crystal & space group & measured & method & remark & net magnetic moment μ [μB/atom] \\
\hline
B₆Co₂₁Ge₂ & Fm3̄m & saturation moment per atom 0.406 μB (Cr23C6 type) & r2SCAN meta-GGA & - & 0.85 \\
cubic spinel In₂O₄Zn & - & - & r2SCAN meta-GGA & - & 0.00 \\
AgPt₅Sc₆ & Immm & - & r2SCAN meta-GGA & - & 0.00 \\
HfCd & P4/nmm & - & r2SCAN meta-GGA & - & 0.00 \\
ordered Ba₀.₅Ca₀.₅TiO₃ & Amm2 & - & HSE06 hybrid DFT & - & 0.00 \\
wurtzite BeTe & - & - & HSE06+D3 & - & 0.00 \\
Pd3Pb2Te & Cmcm & - & r2SCAN meta-GGA & - & 0.00 \\
ErGePt & Pnma & - & r2SCAN meta-GGA & 4f moments left out & 0.00 \\
Dy₂O₁₂Se₃ & Pbcn & - & HSE06 hybrid DFT & 4f moments left out & 0.00 \\
NiPtGe2 & P21/m & - & r2SCAN meta-GGA & - & 0.00 \\
Si2Te3 & P-31m & - & r2SCAN+rVV10 & - & 0.00 \\
GaMn₃Pt₁₂ & Im3̄m & - & r2SCAN meta-GGA & - & 0.87 \\
Ag2FeGeSe4 & Pmn21 & - & r2SCAN meta-GGA & - & 0.00 \\
ScPd & Pm-3m & - & r2SCAN+rVV10 & - & 0.00 \\
K₂S₂Te & Cmc2₁ & - & r2SCAN+rVV10 & - & 0.00 \\
AsCuO₄Pb & P1̄ & - & r2SCAN+U+rVV10 & - & 0.00 \\
MnPt₂Si & Cmcm & - & r2SCAN meta-GGA & the magnetic order is undecided & 1.05 \\
HfSeTe & P3m1 & - & r2SCAN+rVV10 & - & 0.00 \\
ilmenite CdO₃Sn & R3̄ & - & rev-vdW-DF2 & - & 0.00 \\
Ba₅O₆Sr & C2/m & - & r2SCAN meta-GGA & - & 0.00 \\
spinel Cu2GeO4 & I41/amd & - & r2SCAN meta-GGA & - & 0.00 \\
HfZrSb & P4/nmm & - & r2SCAN meta-GGA & - & 0.00 \\
CsS₄Sb₂ & P1̄ & - & r2SCAN+rVV10 & - & 0.00 \\
wurtzite-stannite CdCu₂GeS₄ & Pmn2₁ & - & HSE06 hybrid DFT & - & 0.00 \\
Fe₅O₇ & Cm & - & r2SCAN+U & - & 0.33 \\
C₃Mo₂Nb₂ & C2/m & - & r2SCAN meta-GGA & - & 0.00 \\
CuFeO3 & R-3 & - & PBE0 & - & 0.60 \\
Pt₂Rh₇ & C2/m & - & rev-vdW-DF2 & - & 0.00 \\
As₄S₃Y₈ & C2/m & - & r2SCAN meta-GGA & - & 0.00 \\
Sc5Hf3N8 & R-3m & - & r2SCAN meta-GGA & - & 0.00 \\
Bi₃Se₄ & R3̄m & - & optB88-vdW & - & 0.00 \\
Ge(CO3)2 & Pa-3 & - & r2SCAN meta-GGA & - & 0.00 \\